Computed values

crystal; symmetry; theory; result
ZrTi2O6; Cm; r2SCAN + SOC; "VB spin splitting 0.00 meV; CB spin splitting 0.00 meV"
C9H6N2O; P-1; r2SCAN + SOC; "VB spin splitting 0.00 meV; VB spin-splitting coefficient α 0.00 eV Å; CB spin splitting 0.00 meV; conduction band spin splitting parameter αc 0.00 eV Å"
BaCaSbI; R-3m; r2SCAN + SOC; "VB spin splitting 0.00 meV; VB spin-splitting coefficient α 0.00 eV Å; CB spin splitting 0.00 meV; conduction band spin splitting parameter αc 0.00 eV Å"
Li2BiIO6; R-3; r2SCAN + SOC; "VB spin splitting 0.00 meV; VB spin-splitting coefficient α 0.00 eV Å; CB spin splitting 0.00 meV; conduction band spin splitting parameter αc 0.00 eV Å"
AuBrF2; C2/m; r2SCAN + SOC; "VB spin splitting 0.00 meV; VB spin-splitting coefficient α 0.00 eV Å; CB spin splitting 0.00 meV; conduction band spin splitting parameter αc 0.00 eV Å"
SnTeO4; Pnc2; r2SCAN + SOC; "VB spin splitting 6 meV; VB spin-splitting coefficient α 0.18 eV Å; CB spin splitting 15 meV; conduction band spin splitting parameter αc 0.31 eV Å"
Na4ZnAs2; R-3m; r2SCAN + SOC; "VB spin splitting 0.00 meV; VB spin-splitting coefficient α 0.00 eV Å; CB spin splitting 0.00 meV; conduction band spin splitting parameter αc 0.00 eV Å"
Sr2AuN; R-3m; r2SCAN + SOC; "VB spin splitting 0.00 meV; VB spin-splitting coefficient α 0.00 eV Å; CB spin splitting 0.00 meV; conduction band spin splitting parameter αc 0.00 eV Å"
KBrCl3; P1; r2SCAN + SOC; "VB spin splitting 13 meV; VB spin-splitting coefficient α 0.10 eV Å; CB spin splitting 12 meV; conduction band spin splitting parameter αc 0.12 eV Å"
SrGa2Cl8; P2/c; r2SCAN + SOC; "VB spin splitting 0.00 meV; VB spin-splitting coefficient α 0.00 eV Å; CB spin splitting 0.00 meV; conduction band spin splitting parameter αc 0.00 eV Å"
Mg2Cd3TeS4; I-4m2; r2SCAN + SOC; "VB spin splitting 1 meV; VB spin-splitting coefficient α 0.09 eV Å; CB spin splitting 0.00 meV"
Sr6AsN2Cl3; C2/m; r2SCAN + SOC; "VB spin splitting 0.00 meV; VB spin-splitting coefficient α 0.00 eV Å; CB spin splitting 0.00 meV; conduction band spin splitting parameter αc 0.00 eV Å"
AgScSeS; R3m; r2SCAN + SOC; "VB spin splitting 0.00 meV; VB spin-splitting coefficient α 0.09 eV Å; CB spin splitting 0.00 meV"
Ga2Se2S; Cc; r2SCAN + SOC; "VB spin splitting 11 meV; VB spin-splitting coefficient α 0.14 eV Å; CB spin splitting 0.00 meV; conduction band spin splitting parameter αc 0.19 eV Å"
C8H15F3N4O4; P21; r2SCAN + SOC; "VB spin splitting 1 meV; CB spin splitting 0.00 meV"
Sr5Ag2O8; I4/mmm; r2SCAN + SOC; "VB spin splitting 0.00 meV; VB spin-splitting coefficient α 0.00 eV Å; CB spin splitting 0.00 meV; conduction band spin splitting parameter αc 0.00 eV Å"
Rb2Sb4O11; C2/m; r2SCAN + SOC; "VB spin splitting 0.00 meV; VB spin-splitting coefficient α 0.00 eV Å; CB spin splitting 0.00 meV; conduction band spin splitting parameter αc 0.00 eV Å"
Bi2TiO5; Cmcm; r2SCAN + SOC; "VB spin splitting 0.00 meV; VB spin-splitting coefficient α 0.00 eV Å; CB spin splitting 0.00 meV; conduction band spin splitting parameter αc 0.00 eV Å"
Cs4GeBr6; R-3c; r2SCAN + SOC; "VB spin splitting 0.00 meV; VB spin-splitting coefficient α 0.00 eV Å; CB spin splitting 0.00 meV; conduction band spin splitting parameter αc 0.00 eV Å"
C14H20N2O3; C2; r2SCAN + SOC; "VB spin splitting 0.00 meV; CB spin splitting 0.00 meV"
RuAs4; P21/c; r2SCAN + SOC; "VB spin splitting 0.00 meV; VB spin-splitting coefficient α 0.00 eV Å; CB spin splitting 0.00 meV; conduction band spin splitting parameter αc 0.00 eV Å"
B1 indium mononitride; -; r2SCAN + SOC; "VB spin splitting 0.00 meV; VB spin-splitting coefficient α 0.00 eV Å; CB spin splitting 0.00 meV; conduction band spin splitting parameter αc 0.00 eV Å"
C22H25NO5S; P1; r2SCAN + SOC; "VB spin splitting 0.00 meV; CB spin splitting 0.00 meV"
C19H13BrOS; P-1; r2SCAN + SOC; "VB spin splitting 0.00 meV; VB spin-splitting coefficient α 0.00 eV Å; CB spin splitting 0.00 meV; conduction band spin splitting parameter αc 0.00 eV Å"
half-Heusler ZrCoAs; -; r2SCAN + SOC; "VB spin splitting 0.00 meV; VB spin-splitting coefficient α 0.07 eV Å; CB spin splitting 0.00 meV; conduction band spin splitting parameter αc 0.06 eV Å"
KLiO; Pnma; r2SCAN + SOC; "VB spin splitting 0.00 meV; VB spin-splitting coefficient α 0.00 eV Å; CB spin splitting 0.00 meV; conduction band spin splitting parameter αc 0.00 eV Å"
Ba3Rh(CN)3; P63/m; r2SCAN + SOC; "VB spin splitting 0.00 meV; VB spin-splitting coefficient α 0.00 eV Å; CB spin splitting 0.00 meV; conduction band spin splitting parameter αc 0.00 eV Å"
C14H12O2Se; C2/c; r2SCAN + SOC; "VB spin splitting 0.00 meV; VB spin-splitting coefficient α 0.00 eV Å; CB spin splitting 0.00 meV; conduction band spin splitting parameter αc 0.00 eV Å"
Li2MgTeSe4; Imma; r2SCAN + SOC; "VB spin splitting 0.00 meV; VB spin-splitting coefficient α 0.00 eV Å; CB spin splitting 0.00 meV; conduction band spin splitting parameter αc 0.00 eV Å"
Si3Cl8 (trisilicon octachloride); F-43c; r2SCAN + SOC; "VB spin splitting 0.00 meV; CB spin splitting 0.00 meV"
RbLaZnSe3; Cmcm; r2SCAN + SOC; "VB spin splitting 0.00 meV; VB spin-splitting coefficient α 0.00 eV Å; CB spin splitting 0.00 meV; conduction band spin splitting parameter αc 0.00 eV Å"
Rb3HfS3; C2/m; r2SCAN + SOC; "VB spin splitting 0.00 meV; VB spin-splitting coefficient α 0.00 eV Å; CB spin splitting 0.00 meV; conduction band spin splitting parameter αc 0.00 eV Å"